DFT results

* O12 P3 V2 (P-1, #2): hybrid DFT (HSE06) calculated smallest direct gap 2.08 eV
* NiTiO3 (P1): r²SCAN+U calculated smallest direct gap 2.71 eV
* Ag1 Gd1 S1 Se2 Sr1 (Cmcm, #63): hybrid DFT (HSE06) calculated smallest direct gap 2.63 eV
* Bi1 Cl6 Li1 Sn1 (P-31c, #163): hybrid DFT (HSE06) calculated smallest direct gap 3.34 eV, calculated energy gap including spin-orbit interaction 2.28 eV, calculated smallest same-k valence-to-conduction gap with SOC 2.28 eV